Computed values

formula	symmetry	case	functional	remark	result	measured
monoclinic ZrO2	P21/c	Cu on Zr's site	r2SCAN with HSE06 band edges	less sure for a partly filled d or f shell; the carriers may be the host's own; a charge may not be stable; the host's gap may be too narrow; this method missed its lab check	(+3/+2) triple donor level above the valence band 0.33 eV; (+3/+2) triple donor level below the conduction band 4.88 eV	-
ordered Hf0.5Zr0.5O2	P-1	Zr-site Cu (CuZr), alloy with ordered site occupancies	DD-RSH-CAM	less sure for a partly filled d or f shell; the carriers may be the host's own; a charge may not be stable; this method missed its lab check	(+3/+1) transition level above the valence band 1.09 eV; (+3/+1) transition level below the conduction band 5.43 eV	-
In4AsP3	P-43m	interstitial N, an ordered alloy	HSE06	a lower state may be missing; this method missed its lab check	(+1/0) donor level above the valence band 0.32 eV; (+1/0) donor level below the conduction band 0.83 eV	-
α-Al2O3	R-3c	H-H pair (H_i–H_i), most stable geometry for each charge state	r2SCAN	not checked against measurements	(+2/0) transition level above the valence band 3.20 eV; d(ET − EV)/dp, +2/0 level -11 meV/GPa; pressure coefficient of EC − ε(+2/0) 61 meV/GPa	-
freestanding 1T-ZrSe2 monolayer with one Se adatom	-	-	HSE06	the defect holds the carrier little better than the perfect sheet does; the carrier is lower when delocalised; one charge is never the lowest in HSE06 (negative U); such values missed their lab check	(+1/0) donor level above the valence band -0.31 eV; (+1/0) donor level below the conduction band 1.52 eV; defect level ε(+1/0) with respect to the vacuum level -6.49 eV	-
4H-SiC	P63mc	W interstitial (W_i), overall spin moment 1 μB when the defect charge is +1, 0 μB when it is 0	DD-r2SCAN	-	(+1/0) donor level above the valence band 2.15 eV; (+1/0) donor level below the conduction band 1.36 eV	-
m-HfO2	-	O-site S (SO), O site surrounded by 3 Hf atoms averaging 2.08 Å away, m_tot(q = +4) = 0 μB, m_tot(q = +3) = 1 μB, q = +3 not in its ground-state configuration	r2SCAN	it has rearranged away from the named sites; the same atoms are lower as another defect; one charge is never the lowest (negative U); this method missed its lab check	(+4/+3) transition level above the valence band 1.10 eV; (+4/+3) transition level below the conduction band 3.49 eV	-
paratellurite (TeO2)	-	Te-site Mg (MgTe)	r2SCAN with HSE06 band edges	the host's gap may be too narrow; the carriers probably lie mostly on the host's atoms	(0/−2) transition level above the valence band 1.12 eV; (0/−2) transition level below the conduction band 3.04 eV	-
β-Si3N4	P63/m	Si-site Os (OsSi), total magnetic moment 2 μB for q = -4 and 1 μB for q = -5, metastable configuration at q = -4	r2SCAN	one charge is never the lowest (negative U); an unsure charge correction; this method missed its lab check	(−4/−5) transition level above the valence band 3.52 eV; (−4/−5) transition level below the conduction band 1.47 eV	-
hexagonal La2O3	-	La-site Gd (GdLa)	HSE06	r2SCAN misplaces the host's 4f levels; the carriers may be the host's own; a charge may not be stable; the host's gap may be too narrow	(+2/0) transition level above the valence band 0.92 eV; (+2/0) transition level below the conduction band 4.35 eV	-
F_Se–V_Se complex with the vacancy across the layer in free-standing monolayer 2H-WSe2	-	-	rev-vdW-DF2	such values missed their lab check	(+1/0) donor level above the valence band 0.57 eV; (+1/0) donor level below the conduction band 1.03 eV; defect level ε(+1/0) with respect to the vacuum level -4.75 eV; (0/−1) acceptor level above the valence band 1.37 eV; (0/−1) acceptor level below the conduction band 0.23 eV; defect level ε(0/-1) with respect to the vacuum level -3.95 eV	-
zinc blende BP	F-43m	B-site Sb (SbB)	r2SCAN with HSE06 band edges	-	(+1/0) donor level above the valence band 1.54 eV; (+1/0) donor level below the conduction band 0.42 eV	-
B-Ta2O5	-	Fe interstitial (Fe_i)	r2SCAN with HSE06 band edges	a lower state may be missing; less sure for a partly filled d or f shell; the host's gap is unsure	(+3/+2) triple donor level above the valence band 2.65 eV; (+3/+2) triple donor level below the conduction band 2.09 eV; (+2/+1) double donor level above the valence band 3.73 eV; (+2/+1) double donor level below the conduction band 1.01 eV; (+1/0) donor level above the valence band 4.12 eV; (+1/0) donor level below the conduction band 0.62 eV	-
bixbyite In2O3	Ia-3	Se on O's site	r2SCAN with HSE06 band edges	an unsure finite-size correction; the carriers may be the host's own; a charge may not be stable; the host's gap may be too narrow	(+6/+4) transition level above the valence band 0.44 eV; (+6/+4) transition level below the conduction band 2.16 eV	-
sinoite (Si2ON2)	-	Si-site Al (AlSi)	r2SCAN with HSE06 band edges + a polaron self-interaction correction	the host's gap may be too narrow; this method missed its lab check	(0/−1) acceptor level above the valence band 1.42 eV; (0/−1) acceptor level below the conduction band 5.19 eV	-
C on O's site in free-standing monolayer BiOCl	-	-	dielectric-dependent range-separated hybrid r2SCAN	one charge is never the lowest in HSE06 (negative U); such values missed their lab check	(+2/+1) double donor level above the valence band 3.19 eV; (+2/+1) double donor level below the conduction band 1.74 eV; defect level ε(+2/+1) with respect to the vacuum level -5.62 eV; (+1/0) donor level above the valence band 2.82 eV; (+1/0) donor level below the conduction band 2.11 eV; defect level ε(+1/0) with respect to the vacuum level -5.98 eV	-
ZnInGaO4	R3m	Ga-site Sb (SbGa)	HSE06	the host's gap may be too narrow	(+2/0) transition level above the valence band 2.72 eV; (+2/0) transition level below the conduction band 0.32 eV	-
trigonal Te	P3121	substitutional F (FTe)	DD-RSH-CAM	an unsure finite-size correction; spin-orbit coupling matters here, and is left out; a charge may not be stable; this method missed its lab check	(+1/0) donor level above the valence band 0.12 eV; (+1/0) donor level below the conduction band 0.33 eV; (0/−1) acceptor level above the valence band 0.12 eV; (0/−1) acceptor level below the conduction band 0.32 eV	-
ZnO	-	O-site N (NO), overall spin moment 1 μB when the defect charge is 0, 0 μB when it is -1	HSE06	this level is far from its measurements	(0/−1) acceptor level above the valence band 1.40 eV; (0/−1) acceptor level below the conduction band 1.14 eV	ZnO (P63mc): defect level above the valence band = 1.6 eV (for N, deep acceptor, (0/-1) transition, N on O site, photo-EPR), defect level above the valence band = 0.18 eV (for N, acceptor, photoluminescence)
hafnon (HfSiO4)	-	Hf-site Sn (SnHf), most stable geometry for each charge state	DD-r2SCAN	not checked against measurements	(+1/0) donor level above the valence band 0.72 eV; d(ET − EV)/dp, +1/0 level -9 meV/GPa; pressure coefficient of EC − ε(+1/0) 33 meV/GPa	-
C	Fd-3m	B-N pair (BC–NC), most stable geometry for each charge state	r2SCAN	-	(0/−1) acceptor level above the valence band 4.10 eV; d(ET − EV)/dp, 0/-1 level 13 meV/GPa; pressure coefficient of EC − ε(0/-1) -7 meV/GPa	-
single interstitial In atom in a-SiBCN:H with 8% H	-	ground-state site in each structural model, averaged over models	HSE06 on r2SCAN geometries	not checked against measurements; the glass is a bond-switching model; the guest binds to a flaw of the glass in some cells; a charge between them is left out, as it didn't stay on the guest	(+3/+1) transition level above the valence band 0.79 eV	-
AlN	-	Al-site Ni (NiAl), overall spin moment 2 μB when the defect charge is +1, 3 μB when it is 0	DD-r2SCAN	-	(+1/0) donor level above the valence band 0.53 eV; (+1/0) donor level below the conduction band 6.12 eV	-
As2Se3	C2/m	As-site Zr (ZrAs), at the 4i position with 6 Se nearest neighbours at 2.68 Å on average	HSE06	less sure for a partly filled d or f shell; this method missed its lab check	(+1/−1) transition level above the valence band 0.82 eV; (+1/−1) transition level below the conduction band 0.20 eV	-
zinc blende Ge0.5Si0.5	-	Si-site Ag (AgSi)	r2SCAN with HSE06 band edges	less sure for a partly filled d or f shell; a charge may not be stable	(−1/−2) double acceptor level above the valence band 1.02 eV; (−1/−2) double acceptor level below the conduction band 0.07 eV	-
freestanding 1T-PtS2 monolayer with one K adatom	-	-	HSE06	such values missed their lab check	(+1/0) donor level above the valence band 2.02 eV; (+1/0) donor level below the conduction band 0.67 eV; defect level ε(+1/0) with respect to the vacuum level -5.00 eV; (0/−1) acceptor level above the valence band 2.74 eV; (0/−1) acceptor level below the conduction band -0.05 eV; defect level ε(0/-1) with respect to the vacuum level -4.28 eV	-
molybdenite (MoS2)	P63/mmc	Mo-site Ru (RuMo)	r2SCAN+rVV10 with HSE06 band edges	less sure for a partly filled d or f shell; a charge may not be stable	(+2/+1) double donor level above the valence band 0.02 eV; (+2/+1) double donor level below the conduction band 1.45 eV	-
an adatom of Sc on free-standing monolayer 2H-WS2	-	-	HSE06	such values missed their lab check	(+2/+1) double donor level above the valence band 0.44 eV; (+2/+1) double donor level below the conduction band 1.92 eV; defect level ε(+2/+1) with respect to the vacuum level -5.67 eV; (+1/0) donor level above the valence band 1.72 eV; (+1/0) donor level below the conduction band 0.64 eV; defect level ε(+1/0) with respect to the vacuum level -4.39 eV	-
hexagonal BN	-	B-site Sb (SbB)	G₀W₀@r2SCAN + r2SCAN+rVV10 relaxation energies	the host's gap may be too narrow; not converged with the cell's size; not checked against measurements	(+1/0) donor level above the valence band 0.81 eV; (0/−2) transition level above the valence band 5.32 eV	-
a vacancy of Pt in free-standing monolayer 1T-PtSe2	-	-	HSE06	depends on the cell's size; such values missed their lab check	(+1/0) donor level above the valence band 0.30 eV; (+1/0) donor level below the conduction band 1.68 eV; defect level ε(+1/0) with respect to the vacuum level -5.83 eV	-
Si	-	Ga-C pair (Ga_Si–C_i), total magnetic moment 1 μB for q = 0 and 0 μB for q = -1, metastable configuration at q = -1	HSE06	-	(0/−1) acceptor level above the valence band 1.04 eV; (0/−1) acceptor level below the conduction band 0.10 eV	-
cristobalite-like GeSe2	I-42d	Ge-site vanadium	r2SCAN+rVV10 with HSE06 band edges	less sure for a partly filled d or f shell; this method missed its lab check	(+1/0) donor level above the valence band 0.42 eV; (+1/0) donor level below the conduction band 1.95 eV; (0/−1) acceptor level above the valence band 1.33 eV; (0/−1) acceptor level below the conduction band 1.04 eV	-